When Si: the Si(001) surface with 3 O and 2 Si added, structure e9e1fb is calculated with PBEsol, the energy difference ΔE with respect to the starting configuration is -1.22 eV.